First-principles data

La₄PtSSe₂ in P2/m / r2SCAN+rVV10 / mean Bader charge (La) 1.59 e / mean Bader charge (Pt) -1.96 e / mean Bader charge (Se) -1.44 e / mean Bader charge (S) -1.53 e
BrH₂Pr in R-3m / r2SCAN+rVV10 / mean electron effective mass 0.86 m_e
BiLa₄N₂Sb₂ in C2/m / r2SCAN+rVV10 / unscreened plasma energy of free electrons 2.25 eV / least unscreened plasma energy over polarisations 0.31 eV / lowest plasmon 12.17 eV / sunlight absorbed by an opaque piece 60 % / daylight through a 10 nm film 33 % / width of hyperbolic range 0.53 eV
Cl₆CsNpRb₂ in P2₁/c, Mössbauer signal from 237Np nuclei / r2SCAN / isomer shift against NpAl2 (Np) 30 mm/s
O₅PV₂ in I4₁/amd / r2SCAN+U / log moment slope with log volume 0.10 / hydrostatic bulk modulus 173 GPa
AgGaLa in Imm2 / r2SCAN / elastic constant (C44) 24.1 GPa / elastic constant (C55) 44.5 GPa / elastic constant (C66) 17.5 GPa
Al₃Ir₂Sr in Cmcm / r2SCAN / interband ε2 (0.5 eV) 55 / interband ε2 (0.75 eV) 59 / interband ε2 (1 eV) 42 / interband ε2 (1.25 eV) 24 / interband ε2 (1.5 eV) 19 / interband ε2 (2 eV) 9.2
Ba3UVS6 in R-3c / r2SCAN+rVV10 / electron density of states mass 3.5 m_e / effective density of conduction states at 300 K 1.6e+20 per cm³ / distance to the next conduction band of its spin 0.07 eV / hole mass 23 m_e / hole density of states mass 14 m_e / effective density of valence states at 300 K 1.3e+21 per cm³